Computed values

1. wurtzite CdS (space group P63mc), Zn on Cd's site: DD-RSH-CAM (remark: a charge may not be stable) (2+/0) level relative to the valence band maximum 0.16 eV, (2+/0) level's depth below the conduction band minimum 2.65 eV
2. zincblende indium phosphide, P-site Ga, total spin moment of 2 μB in the +2 charge state and 3 μB in the +1 charge state: HISS (remark: one charge is never the lowest (negative U); the same atoms are lower as another defect; the spin is unsure; this method missed its lab check) (2+/+) level relative to the valence band maximum 0.16 eV, (2+/+) level's depth below the conduction band minimum 1.56 eV
3. magnesium oxide (MgO) (space group Fm$\bar{3}$m, #225), Mg-site Na: DD-RSH-CAM (remark: a lower state may be missing; the host's gap may be too wide; this method missed its lab check) (0/-) level relative to the valence band maximum 1.77 eV, (0/-) level's depth below the conduction band minimum 6.76 eV
4. rutile titanium dioxide (space group P4$_2$/mnm, #136), interstitial Ru atom: r²SCAN with HSE06 band edges (remark: a lower state may be missing; less sure for a partly filled d or f shell; an unsure finite-size correction; the host's gap is unsure) (6+/5+) level relative to the valence band maximum 0.56 eV, (6+/5+) level's depth below the conduction band minimum 2.82 eV, (5+/4+) level relative to the valence band maximum 1.36 eV, (5+/4+) level's depth below the conduction band minimum 2.02 eV
5. Zr_Mo+V_S defect complex in free-standing 2H-MoS$_2$ single layer: dielectric-dependent range-separated hybrid r²SCAN (remark: such values missed their lab check) (-/2-) level relative to the valence band maximum 2.17 eV, (-/2-) level's depth below the conduction band minimum 0.58 eV, ε(-1/-2) − E$_{vac}$ -4.49 eV
6. zincblende SiGe, Si-site P adjacent to Ge-site P, ordered alloy, lowest-energy configuration for each charge state: HSE (remark: not checked against measurements) (+/0) level relative to the valence band maximum 0.49 eV, pressure coefficient of the energy separation from the VBM up to the (+1/0) level 10 meV/GPa, pressure coefficient of the energy separation from the (+1/0) level up to the CBM -27 meV/GPa
7. bixbyite yttrium oxide, Y-site Ce, at the 8a Wyckoff position with 6 O nearest neighbours, average distance 2.28 Å: G₀W₀@r²SCAN + r²SCAN relaxation energies (remark: less sure for a partly filled d or f shell; the host's gap may be too narrow; not converged with the cell's size; not checked against measurements) (+/0) level relative to the valence band maximum 3.39 eV
8. tetragonal germanium dioxide, interstitial H atom adjacent to O-site N, most stable configuration of each charge state: DD-r²SCAN (remark: not checked against measurements) (+/0) level relative to the valence band maximum 1.05 eV, pressure coefficient of the energy separation from the VBM up to the (+1/0) level -10 meV/GPa, pressure coefficient of the energy separation from the (+1/0) level up to the CBM 62 meV/GPa
9. an adatom of Ni on free-standing monolayer 1T-HfSe2: r²SCAN+rVV10 (remark: depends on the cell's size; the same atoms are lower as another defect; such values missed their lab check) (2+/+) level relative to the valence band maximum -0.34 eV, (2+/+) level's depth below the conduction band minimum 1.29 eV, ε(+2/+1) − E$_{vac}$ -6.24 eV
10. zincblende indium arsenide (space group F$\bar{4}$3m, #216), As-site Sn: DD-RSH-CAM (remark: spin-orbit coupling matters here, and is left out; this method missed its lab check) (+/0) level relative to the valence band maximum 0.15 eV, (+/0) level's depth below the conduction band minimum 0.38 eV
11. m-hafnium oxide, Hf-site Ir: r²SCAN with HSE06 band edges (remark: spin-orbit coupling matters here, and is left out; less sure for a partly filled d or f shell; the host's gap may be too narrow) (-/3-) level relative to the valence band maximum 4.24 eV, (-/3-) level's depth below the conduction band minimum 1.44 eV
12. double oxygen vacancy on neighbouring sites of one atomic plane in unsupported monolayer SnO: r²SCAN+rVV10 + SOC (remark: an unsure charge correction; such values missed their lab check) (2+/+) level relative to the valence band maximum 0.76 eV, (2+/+) level's depth below the conduction band minimum 2.64 eV, ε(+2/+1) − E$_{vac}$ -5.10 eV
13. HZO (HfZrO$_4$) (space group Pc, #7), Hf-site Si adjacent to O-site N, ordered alloy, lowest-energy configuration for each charge state: HSE (remark: its two charges lie on unlike sites or axes; not checked against measurements) (3+/2+) level relative to the valence band maximum 2.18 eV, pressure coefficient of the energy separation from the VBM up to the (+3/+2) level 26 meV/GPa, pressure coefficient of the energy separation from the (+3/+2) level up to the CBM -15 meV/GPa
14. zirconium silicate (ZrSiO$_4$) (space group I4$_1$/amd, #141), Si-site La: r²SCAN with HSE06 band edges (remark: less sure for a partly filled d or f shell; an unsure finite-size correction; the host's gap may be too narrow; this method missed its lab check) (3+/+) level relative to the valence band maximum 0.80 eV, (3+/+) level's depth below the conduction band minimum 5.64 eV
15. 2H-tungsten diselenide (space group P6$_3$/mmc, #194), W-site Er: r²SCAN+rVV10 with HSE06 band edges (remark: the carriers may be the host's own; this method missed its lab check; 4f levels left out) (0/-) level relative to the valence band maximum 0.43 eV, (0/-) level's depth below the conduction band minimum 1.07 eV, (-/2-) level relative to the valence band maximum 0.83 eV, (-/2-) level's depth below the conduction band minimum 0.67 eV
16. Ge_Mo defect in a free-standing 2H-MoSe$_2$ monolayer: rev-vdW-DF2 (remark: such values missed their lab check) (-/2-) level relative to the valence band maximum 1.58 eV, (-/2-) level's depth below the conduction band minimum -0.08 eV, ε(-1/-2) − E$_{vac}$ -3.96 eV
17. α-GeTe (space group R3m), interstitial Cr: HSE (remark: a lower state may be missing; spin-orbit coupling matters here, and is left out; a less sure level; less sure for a partly filled d or f shell; a charge may not be stable; this method missed its lab check) (2+/+) level relative to the valence band maximum 0.04 eV, (2+/+) level's depth below the conduction band minimum 0.69 eV
18. substitutional I on the S site in freestanding 1T-SnS$_2$ monolayer: r²SCAN+rVV10 + SOC (remark: such values missed their lab check) (+/0) level relative to the valence band maximum 1.52 eV, (+/0) level's depth below the conduction band minimum 0.43 eV, ε(+1/0) − E$_{vac}$ -5.59 eV
19. diamond cubic Si (space group Fd-3m), N on Si's site next to a vacancy of Si, in its lowest form at each charge: HSE (remark: the spin is unsure) (0/-) level relative to the valence band maximum 0.78 eV, pressure coefficient of the energy separation from the VBM up to the (0/-1) level -45 meV/GPa, pressure coefficient of the energy separation from the (0/-1) level up to the CBM 27 meV/GPa
20. O-site N in amorphous Ga-Zn mixed oxide ([Ga]:[Zn] = 5:1), O site, first coordination shell in the undefected structure: 2 Ga (1.81, 1.84 Å) + 1 Zn (2.08 Å): r²SCAN (remark: a learned potential made the glass; not checked against measurements, and a related check on crystals missed; one site in one model) (+/-) level relative to the valence band maximum 0.75 eV
21. single interstitial Rh atom in a-HfO$_2$, averaged over the lowest-energy site in each cell: PBEsol on r²SCAN geometries (remark: not checked against measurements; a learned potential made the glass) (3+/+) level relative to the valence band maximum 1.17 eV, (+/-) level relative to the valence band maximum 2.53 eV
22. cubic boron arsenide (space group F$\bar{4}$3m, #216), interstitial Ta atom: HSE (remark: a lower state may be missing; spin-orbit coupling matters here, and is left out; less sure for a partly filled d or f shell; this method missed its lab check) (+/0) level relative to the valence band maximum 1.00 eV, (+/0) level's depth below the conduction band minimum 0.83 eV, (0/-) level relative to the valence band maximum 1.54 eV, (0/-) level's depth below the conduction band minimum 0.29 eV
23. Cs adatom on a freestanding 2H-WS$_2$ monolayer: rev-vdW-DF2 (remark: a shallow level, mostly set by the cell's size; depends on the cell's size; such values missed their lab check) (+/0) level relative to the valence band maximum 1.51 eV, (+/0) level's depth below the conduction band minimum 0.36 eV, ε(+1/0) − E$_{vac}$ -4.42 eV
24. gallium antimonide-I, Sb-site F: HSE (remark: an unsure finite-size correction; spin-orbit coupling matters here, and is left out) (0/2-) level relative to the valence band maximum 0.45 eV, (0/2-) level's depth below the conduction band minimum 0.43 eV